DFT results

Ta3V2S8 (C2/m); PET-OMat-S (machine-learned potential); formation energy from the elements: -1.0 eV per atom